## hexagonal Ga3PtMg3Ge2 (P-62m, no. 189)
LDA (VWN) results
electronic density of states near the Fermi level (within about 0.2 eV): 0.179 states/eV per atom

## tetragonal Al2VNb (I4/mmm, no. 139)
WC results
electronic density of states near the Fermi level (within about 0.2 eV): 0.648 states/eV per atom
average electron speed at the Fermi level: 4.474 10⁵ m/s

## hexagonal InCr2B (P63/mmc, no. 194)
DFT-LDA results
electronic density of states near the Fermi level (within about 0.2 eV): 1.025 states/eV per atom
max. atomic spin moment ms: 0.000 μB
spin polarization P close to the Fermi level: 5.80 %

## hexagonal AgZrMg (P63/mmc, no. 194)
GGA-PBEsol results
electronic density of states near the Fermi level (within about 0.2 eV): 0.558 states/eV per atom
Voigt–Reuss–Hill shear modulus: 42.22 GPa
VRH-averaged elastic modulus E: 109.0 GPa
C11: 160.1 GPa
C12: 58.50 GPa
C13: 39.32 GPa